First-principles data

Calculations on initially bare MgO(100), after adsorbing 17.0 HF per nm² (1.41 nm² cell) with r2SCAN+rVV10 (remark: a rebuilt layer, which a real surface needn't reach) yield a mean Bader charge of added H bonded to 1 O of 0.62 e and an average H–O bond length of added H bonded to 1 O of 0.973 angstrom.
With r2SCAN+rVV10, we obtain for initially bare Si0.5Ge0.5(100), with buckled dimers (p(2×2)), after adsorbing 6.5 HCl per nm² (surface area of 1.23 nm² per cell) (remark: a rebuilt layer, which a real surface needn't reach; one random arrangement of the alloy) a mean Bader charge of added H bonded to 1 Si of -0.66 e and an average H–Si bond length of added H bonded to 1 Si of 1.484 angstrom.
With r2SCAN+rVV10, we obtain for F-covered Mo(110) at a coverage of 4.8 F atoms/nm², starting from the clean surface (surface area of 0.84 nm² per cell) a mean Bader charge of added F bonded to 3 Mo of -0.75 e and an average F–Mo bond length of added F bonded to 3 Mo of 2.238 angstrom.
With r2SCAN+rVV10, we obtain for a restructured surface of fluorine-containing amorphous Al$_{2}$O$_{3}$ following uptake of 0.9 HF per nm² (surface area of 1.11 nm² per cell) (remark: a rebuilt layer, which a real surface needn't reach; one patch of a glass that a learned potential made) a mean Bader charge of added F bonded to 1 Al of -0.88 e and an average F–Al bond length of added F bonded to 1 Al of 1.646 angstrom.
Calculations on initially bare AlN(10-10), after replacing 4.3 N per nm² by 3 Br each (0.93 nm² cell) with r2SCAN+rVV10 (remark: a rebuilt layer, which a real surface needn't reach) yield a mean Bader charge of added Br bonded to 1 Al of -0.78 e and an average Br–Al bond length of added Br bonded to 1 Al of 2.253 angstrom.
With r2SCAN+rVV10, we obtain for an amorphous InGaZnO$_{4}$ slab with 12.0 H adatoms per nm² on its originally bare surface (surface area of 1.16 nm² per cell) (remark: a rebuilt layer, which a real surface needn't reach; one patch of a glass that a learned potential made) a mean Bader charge of added H bonded to 1 O of 0.61 e and an average H–O bond length of added H bonded to 1 O of 0.978 angstrom.
With r2SCAN+rVV10, we obtain for hydroxylated monoclinic HfO$_{2}$ (001) surface with 7.6 bridging OH/nm², after uptake of 3.8 HCl/nm² (surface area of 1.05 nm² per cell) a mean Bader charge of added Cl bonded to 1 Hf of -0.73 e and an average Cl–Hf bond length of added Cl bonded to 1 Hf of 2.575 angstrom.
Calculations on N-covered Cu(111) at a coverage of 18.2 N atoms/nm², starting from the clean surface (surface area of 0.66 nm² per cell) with r2SCAN+rVV10 (remark: a rebuilt layer, which a real surface needn't reach) yield an avg. Bader charge of added N (bonded to 5 Cu, ≥1 of them > 0.6 Å above it) of -1.24 e and an average distance between added N and its bonded Cu neighbors (5 in all, at least one more than 0.6 Å above it) of 1.914 angstrom.
With r2SCAN+rVV10, we obtain for a restructured surface of fluorine-containing amorphous SiO$_{2}$ following uptake of 5.5 HF per nm² (surface area of 1.45 nm² per cell) (remark: a rebuilt layer, which a real surface needn't reach; one patch of a glass that a learned potential made) a mean Bader charge of added H bonded to 1 O of 0.63 e and an average H–O bond length of added H bonded to 1 O of 0.974 angstrom.
Calculations on initially bare Ge(100), with buckled dimers (p(2×2)), after adsorbing 3.1 F per nm² (1.28 nm² cell) with r2SCAN+rVV10 yield a mean Bader charge of added F bonded to 1 Ge of -0.71 e and an average F–Ge bond length of added F bonded to 1 Ge of 1.748 angstrom.
With r2SCAN+rVV10, we obtain for F-substituted anatase TiO$_{2}$(101), with 3.4 O/nm² of the initially bare surface replaced by 2 F per O (surface area of 1.16 nm² per cell) a mean Bader charge of added F bonded to 1 Ti of -0.58 e and an average F–Ti bond length of added F bonded to 1 Ti of 1.752 angstrom.
With r2SCAN+rVV10, we obtain for Si(110), with one H on each top Si atom, after adsorbing 1.6 HCl per nm² (1.25 nm² cell) (remark: a rebuilt layer, which a real surface needn't reach) a mean Bader charge of added H bonded to 1 Si of -0.67 e and an average H–Si bond length of added H bonded to 1 Si of 1.477 angstrom.
With r2SCAN+rVV10, we obtain for Cl/GaAs(110) with 3.0 Cl atoms nm⁻² adsorbed on the originally clean surface (surface area of 1.35 nm² per cell) (remark: a rebuilt layer, which a real surface needn't reach) a mean Bader charge of added Cl bonded to 2 Ga of -0.64 e and an average Cl–Ga bond length of added Cl bonded to 2 Ga of 2.446 angstrom.
Calculations on hydroxylated β-Ga2O3(010), with 5.8 terminal OH and 5.8 bridging OH per nm², after adsorbing 5.8 HCl per nm² (1.37 nm² cell) with r2SCAN+rVV10 (remark: a rebuilt layer, which a real surface needn't reach) yield a mean Bader charge of added Cl bonded to 1 Ga of -0.66 e and an average Cl–Ga bond length of added Cl bonded to 1 Ga of 2.312 angstrom.
Calculations on initially bare GaN(10-10), after adsorbing 2.0 HCl per nm² (0.99 nm² cell) with r2SCAN+rVV10 yield a mean Bader charge of added H bonded to 1 N of 0.41 e and an average H–N bond length of added H bonded to 1 N of 1.023 angstrom.
Calculations on hydroxylated monoclinic ZrO2(-111), with 4.5 bridging OH per nm², after replacing 4.5 OH per nm² by Br (1.33 nm² cell) with r2SCAN+rVV10 yield a mean Bader charge of added Br bonded to 2 Zr of -0.64 e and an average Br–Zr bond length of added Br bonded to 2 Zr of 2.822 angstrom.
Calculations on hydroxylated wurtzite ZnO(0001), with 5.6 bridging OH per nm², after replacing 3.7 OH per nm² by Cl (1.08 nm² cell) with r2SCAN+rVV10 (remark: the polar slab has an unscreened field) yield a mean Bader charge of added Cl bonded to 2 Zn of -0.66 e and an average Cl–Zn bond length of added Cl bonded to 2 Zn of 2.434 angstrom.
With r2SCAN+rVV10, we obtain for O/NiAl(110) with 8.7 O atoms nm⁻² adsorbed on the originally clean surface (surface area of 0.92 nm² per cell) (remark: a rebuilt layer, which a real surface needn't reach; r2SCAN+rVV10's magnetism here may be an artefact) a mean Bader charge of added O bonded to 3 Al of -1.76 e and an average O–Al bond length of added O bonded to 3 Al of 1.817 angstrom.
Calculations on a rearranged form of amorphous Si3N4 with F and NH, after replacing 1.7 N per nm² by 3 F each (surface area of 1.16 nm² per cell) with r2SCAN+rVV10 (remark: a rebuilt layer, which a real surface needn't reach; one patch of a glass that a learned potential made) yield a mean Bader charge of added F bonded to 1 Si of -0.86 e and an average F–Si bond length of added F bonded to 1 Si of 1.576 angstrom.
With r2SCAN+rVV10, we obtain for hydroxylated bixbyite Y2O3(111), with 3.1 bridging OH per nm², after replacing 0.5 OH per nm² by Cl (1.94 nm² cell) a mean Bader charge of added Cl bonded to 3 Y of -0.83 e and an average Cl–Y bond length of added Cl bonded to 3 Y of 2.946 angstrom.
With r2SCAN+rVV10, we obtain for hydroxylated rutile SnO2(110), with 4.7 terminal OH and 4.7 bridging OH per nm², after adsorbing 4.7 HCl per nm² (1.29 nm² cell) (remark: sensitive to the slab's thickness) a mean Bader charge of added H bonded to 1 O of 0.62 e and an average H–O bond length of added H bonded to 1 O of 0.979 angstrom.
With r2SCAN+rVV10, we obtain for Cl/InP(110) with 16.3 Cl atoms nm⁻² adsorbed on the originally clean surface (surface area of 1.47 nm² per cell) (remark: a rebuilt layer, which a real surface needn't reach) a mean Bader charge of added Cl bonded to 1 P of -0.55 e and an average Cl–P bond length of added Cl bonded to 1 P of 2.053 angstrom.
Calculations on I/RuAl(110) with 1.0 I atoms nm⁻² adsorbed on the originally clean surface (surface area of 1.00 nm² per cell) with r2SCAN+rVV10 (remark: its electronic state is in doubt; r2SCAN+rVV10's magnetism here may be an artefact) yield a mean Bader charge of added I bonded to 2 Ru of -0.30 e and an average I–Ru bond length of added I bonded to 2 Ru of 2.700 angstrom.
With r2SCAN+rVV10, we obtain for single-layer MoS$_{2}$ with 2.9 adsorbed F atoms per nm² (surface area of 1.40 nm² per cell) (remark: a rebuilt layer, which a real surface needn't reach; its electronic state is in doubt) a mean Bader charge of added F bonded to 1 Mo of -0.59 e and an average F–Mo bond length of added F bonded to 1 Mo of 1.857 angstrom.